DFT results

When an O atom (neighbours Zn at 1.89 Å (which has 4 O), Zn at 1.91 Å (4 O), Zn at 2.00 Å (3 O), Zn at 2.04 Å (4 O); 3.69 Å from the defect) at an O vacancy holding one H (charge -1; as H on metal; the missing O was bonded to 1 Ga and 3 Zn; nearest metals Ga at 1.8 Å, Zn at 2.1 Å, Zn at 2.2 Å, Zn at 2.8 Å and Zn at 3.2 Å) in amorphous ternary oxide containing gallium and zinc in a mole ratio of 1 to 2 is calculated with HSE06 on r2SCAN geometries (remark: such values missed their lab check; a learned potential made the glass; metals trap two of the electrons, and in HSE06 such forms are almost never as stable as charge +1; the sign means little, as η is near 1), the nuclear quadrupole coupling constant C_Q of ¹⁷O is -2.11 MHz and the electric field gradient asymmetry parameter is 1.
We ran LAK on r2SCAN geometries on an O atom (bonded to 2 In and 1 Ga at 1.95 to 2.08 Å) in amorphous In-Ga oxide (In:Ga = 3:1) (defect-free, quenched sample 5) (remark: such values missed their lab check; a learned potential made the glass) and found that its nuclear quadrupole coupling constant C_Q of ¹⁷O is 5.21 MHz.
We ran HSE06 on r2SCAN geometries on an O atom (bonded to 3 Ga; 3.09 Å from the defect) at interstitial H (charge -1; as a hydroxyl; nearest metals Ga at 2.4 Å, Ga at 2.4 Å, Ga at 2.5 Å, Ga at 3.0 Å and Ga at 3.2 Å) in glassy Ga2O3 (remark: such values missed their lab check; a learned potential made the glass; metals trap two of the electrons) and found that its nuclear quadrupole coupling constant C_Q of ¹⁷O is 4.09 MHz.
We ran r2SCAN on an O atom (bonded to 4 In and 1 Zn; to 3 In and 1 Zn without the defect; 3.46 Å from the defect) at an O vacancy holding one H (charge -1; as H on metal; the missing O was bonded to 2 In and 2 Zn; nearest metals In at 1.4 Å, In at 2.3 Å, Zn at 2.4 Å, Zn at 3.1 Å and Zn at 3.1 Å) in amorphous 2:1:3 indium-gallium-zinc oxide (remark: such values missed their lab check; a learned potential made the glass; it may ionize in a larger cell; metals trap two of the electrons, and in HSE06 such forms are almost never as stable as charge +1) and found that its nuclear quadrupole coupling constant C_Q of ¹⁷O is 2.10 MHz and its electric field gradient asymmetry parameter is 0.56.
We ran HSE06 on r2SCAN geometries on an O atom (bonded to 1 In and 2 Ga; 1.94 Å from the defect) at interstitial H (charge -1; as a hydroxyl; nearest metals Ga at 2.3 Å, In at 2.5 Å, In at 2.5 Å, In at 2.8 Å and Ga at 3.1 Å) in amorphous ternary oxide containing indium and gallium in a mole ratio of 1 to 2 (remark: such values missed their lab check; a learned potential made the glass; metals trap two of the electrons, and in HSE06 such forms are almost never as stable as charge +1; includes a lasting rearrangement of the glass) and found that its nuclear quadrupole coupling constant C_Q of ¹⁷O is 4.78 MHz.
When an O atom (bonded to 4 In; 2.83 Å from the defect) at an O vacancy holding two H (charge +2; as one H on metal and a hydroxyl; the missing O was bonded to 4 In; nearest metals In at 2.0 Å, In at 2.3 Å, In at 2.4 Å, In at 2.9 Å and In at 4.0 Å) in amorphous In2O3 is calculated with r2SCAN (remark: such values missed their lab check; a learned potential made the glass), the nuclear quadrupole coupling constant C_Q of ¹⁷O is -2.23 MHz and the electric field gradient asymmetry parameter is 0.30.
When an O atom (bonded to 1 In and 2 Ga; 2.90 Å from the defect) at an O vacancy with one H 3.4 Å away (charge -1; as H on metal; the missing O was bonded to 3 In and 1 Ga; the metals nearest to the vacant site are In at 1.5 Å, In at 2.0 Å, Ga at 2.2 Å, In at 3.3 Å and Ga at 3.6 Å) in amorphous ternary oxide containing indium and gallium in a mole ratio of 1 to 1 is calculated with HSE06 on r2SCAN geometries (remark: such values missed their lab check; a learned potential made the glass; metals trap two of the electrons, and in HSE06 such forms are almost never as stable as charge +1), the nuclear quadrupole coupling constant C_Q of ¹⁷O is 5.16 MHz.
We ran LAK on r2SCAN geometries on an O atom (bonded to 2 In and 1 Ga at 1.80 to 2.31 Å) in amorphous 4:1:1 indium-gallium-zinc oxide (defect-free, melt-quenched sample 6) (remark: such values missed their lab check; a learned potential made the glass) and found that its nuclear quadrupole coupling constant C_Q of ¹⁷O is 1.93 MHz.
When an O atom (bonded to 1 In and 2 Ga; 2.80 Å from the defect) at an O vacancy with one H 2.6 Å away (charge -1; as H on metal; the missing O was bonded to 3 In; the metals nearest to the vacant site are In at 1.5 Å, In at 2.0 Å, In at 2.3 Å, Ga at 3.1 Å and Zn at 3.2 Å) in amorphous 2:3:1 indium-gallium-zinc oxide is calculated with HSE06 on r2SCAN geometries (remark: such values missed their lab check; a learned potential made the glass; metals trap two of the electrons, and in HSE06 such forms are almost never as stable as charge +1; the sign means little, as η is near 1), the nuclear quadrupole coupling constant C_Q of ¹⁷O is -4.57 MHz.
We ran r2SCAN with semicore states on an O atom (bonded to 3 In and 1 Zn at 2.02 to 2.21 Å) in amorphous 3:2:1 indium-gallium-zinc oxide (defect-free, melt-quenched sample 4) (remark: such values missed their lab check; a learned potential made the glass) and found that its nuclear quadrupole coupling constant C_Q of ¹⁷O is 1.58 MHz.
When an O atom (neighbours Ga at 1.90 Å (which has 5 O), In at 2.17 Å (6 O), In at 2.23 Å (4 O), In at 2.41 Å (5 O); 2.73 Å from the defect) at interstitial H (charge -1; as H on metal; nearest metals Zn at 1.7 Å, In at 1.8 Å, Zn at 2.8 Å, Ga at 3.1 Å and In at 3.2 Å) in amorphous 3:1:1 indium-gallium-zinc oxide is calculated with r2SCAN (remark: such values missed their lab check; a learned potential made the glass; usually not the lowest form at this charge), the nuclear quadrupole coupling constant C_Q of ¹⁷O is 3.06 MHz and the electric field gradient asymmetry parameter is 0.76.
We ran r2SCAN on an O atom (neighbours Zn at 1.94 Å (which has 4 O), Zn at 2.03 Å (4 O), Zn at 2.03 Å (4 O), Zn at 2.06 Å (3 O); 2.98 Å from the defect) at interstitial H (charge -1; as H on metal; nearest metals Zn at 1.7 Å, Zn at 1.8 Å, Zn at 2.3 Å, Zn at 2.4 Å and Zn at 2.7 Å) in amorphous ternary oxide containing gallium and zinc in a mole ratio of 1 to 1 (remark: such values missed their lab check; a learned potential made the glass; usually not the lowest form at this charge; includes a lasting rearrangement of the glass) and found that its nuclear quadrupole coupling constant C_Q of ¹⁷O is -2.75 MHz and its electric field gradient asymmetry parameter is 0.62.
We ran HSE06 on r2SCAN geometries on an O atom (of a hydroxyl; neighbours Ga at 1.88 Å (which has 5 O), Zn at 2.10 Å (5 O); H at 0.971 Å; 0.97 Å from the defect) at an O vacancy holding two H (charge +2; as one H on metal and a hydroxyl; the missing O was bonded to 1 Ga and 3 Zn; nearest metals Zn at 1.8 Å, Zn at 1.9 Å, Ga at 2.2 Å, Zn at 2.9 Å and Ga at 3.3 Å) in amorphous 1:3:2 indium-gallium-zinc oxide (remark: such values missed their lab check; a learned potential made the glass) and found that its nuclear quadrupole coupling constant C_Q of ¹⁷O is -6.45 MHz and its electric field gradient asymmetry parameter is 0.81.
When an O atom (bonded to 1 In and 2 Ga; 3.27 Å from the defect) at interstitial H (charge -1; as a hydroxyl; nearest metals In at 2.5 Å, Ga at 2.7 Å, In at 2.8 Å, In at 2.8 Å and Ga at 2.9 Å) in amorphous In-Ga oxide (In:Ga = 2:1) is calculated with HSE06 on r2SCAN geometries (remark: such values missed their lab check; a learned potential made the glass; it may ionize in a larger cell; metals trap two of the electrons, and in HSE06 such forms are almost never as stable as charge +1; includes a lasting rearrangement of the glass), the nuclear quadrupole coupling constant C_Q of ¹⁷O is 5.66 MHz.
When an O atom (bonded to 1 In and 3 Zn; 2.89 Å from the defect) at an O vacancy (charge +2; the missing O was bonded to 4 Zn; nearest metals Zn at 1.9 Å, Zn at 2.2 Å, Zn at 2.5 Å, Zn at 2.5 Å and Zn at 3.3 Å) in amorphous In-Zn oxide (In:Zn = 1:5) is calculated with r2SCAN (remark: such values missed their lab check; a learned potential made the glass; the sign means little, as η is near 1), the nuclear quadrupole coupling constant C_Q of ¹⁷O is -2.76 MHz and the electric field gradient asymmetry parameter is 0.93.
We ran HSE06 on r2SCAN geometries on an O atom (bonded to 1 In and 2 Zn; 3.73 Å from the defect) at an O vacancy holding one H (charge +1; as H on metal; the missing O was bonded to 5 Zn; nearest metals Zn at 1.9 Å, Zn at 2.0 Å, Zn at 2.1 Å, Zn at 2.4 Å and Zn at 2.5 Å) in amorphous In-Zn oxide (In:Zn = 1:2) (remark: such values missed their lab check; a learned potential made the glass) and found that its nuclear quadrupole coupling constant C_Q of ¹⁷O is 4.44 MHz.
When an O atom (bonded to 4 Zn; 3.47 Å from the defect) at an O vacancy (charge 0; the missing O was bonded to 3 Zn; nearest metals Zn at 1.6 Å, Zn at 1.7 Å, Zn at 2.1 Å, Zn at 3.0 Å and Zn at 3.0 Å) in amorphous 1:1:4 indium-gallium-zinc oxide is calculated with r2SCAN (remark: such values missed their lab check; a learned potential made the glass), the nuclear quadrupole coupling constant C_Q of ¹⁷O is 1.62 MHz and the electric field gradient asymmetry parameter is 0.85.
When an O atom (bonded to 4 In at 2.15 to 2.20 Å) in amorphous In-Zn oxide (In:Zn = 5:1) (defect-free, quenched sample 4) is calculated with LAK on r2SCAN geometries (remark: such values missed their lab check; a learned potential made the glass), the nuclear quadrupole coupling constant C_Q of ¹⁷O is 1.66 MHz.
We ran r2SCAN on an O atom (bonded to 2 Ga and 1 Zn; to 2 Ga and 2 Zn without the defect; 2.86 Å from the defect) at an O vacancy (charge +2; the missing O was bonded to 2 Ga and 1 Zn; nearest metals Ga at 2.0 Å, Ga at 2.3 Å, Zn at 2.5 Å, Ga at 3.1 Å and Ga at 3.4 Å) in amorphous ternary oxide containing gallium and zinc in a mole ratio of 2 to 1 (remark: such values missed their lab check; a learned potential made the glass; includes a lasting rearrangement of the glass) and found that its nuclear quadrupole coupling constant C_Q of ¹⁷O is 4.91 MHz and its electric field gradient asymmetry parameter is 0.42.
When an O atom (bonded to 3 Ga; to 2 Ga and 1 Zn without the defect; 1.95 Å from the defect) at an O vacancy (charge +2; the missing O was bonded to 2 Ga and 1 Zn; nearest metals Ga at 1.6 Å, Ga at 2.0 Å, Zn at 2.4 Å, Ga at 3.3 Å and Zn at 3.3 Å) in amorphous 1:3:6 indium-gallium-zinc oxide is calculated with LAK on r2SCAN geometries (remark: such values missed their lab check; a learned potential made the glass; includes a lasting rearrangement of the glass), the nuclear quadrupole coupling constant C_Q of ¹⁷O is 6.53 MHz.
We ran r2SCAN with semicore states on an O atom (bonded to 2 Ga and 1 Zn at 1.82 to 1.98 Å) in amorphous In-Ga-Zn oxide (In:Ga:Zn = 1:2:1) (defect-free, quenched sample 6) (remark: such values missed their lab check; a learned potential made the glass) and found that its nuclear quadrupole coupling constant C_Q of ¹⁷O is 5.94 MHz.
When an O atom (bonded to 3 Ga; 2.73 Å from the defect) at interstitial H (charge -1; as a hydroxyl; nearest metals Ga at 2.4 Å, Ga at 2.4 Å, Ga at 2.5 Å, In at 2.6 Å and Ga at 2.8 Å) in amorphous 1:4:1 indium-gallium-zinc oxide is calculated with r2SCAN (remark: such values missed their lab check; a learned potential made the glass; metals trap two of the electrons, and in HSE06 such forms are almost never as stable as charge +1; includes a lasting rearrangement of the glass), the nuclear quadrupole coupling constant C_Q of ¹⁷O is 4.85 MHz and the electric field gradient asymmetry parameter is 0.26.
When an O atom (bonded to 1 In and 2 Ga at 1.86 to 2.09 Å) in amorphous In-Ga oxide (In:Ga = 1:5) (defect-free, quenched sample 3) is calculated with LAK on r2SCAN geometries (remark: such values missed their lab check; a learned potential made the glass), the nuclear quadrupole coupling constant C_Q of ¹⁷O is 6.64 MHz.
We ran LAK on r2SCAN geometries on an O atom (bonded to 2 In and 1 Zn; 3.11 Å from the defect) at an O vacancy (charge 0; the missing O was bonded to 2 In and 1 Zn; nearest metals In at 1.7 Å, In at 1.9 Å, Zn at 2.0 Å, Zn at 2.9 Å and Ga at 3.6 Å) in amorphous In-Ga-Zn oxide (In:Ga:Zn = 2:1:2) (remark: such values missed their lab check; a learned potential made the glass) and found that its nuclear quadrupole coupling constant C_Q of ¹⁷O is 3.89 MHz.